DFT results

## theta-TaN (P-6m2), Mo on Ta's site next to a vacancy of Ta, in the lowest form on its migration path
RPBE results
remark: not checked against measurements
solute local moment: 0.0 μB
defect-induced magnetic moment change ΔM: 0.5 μB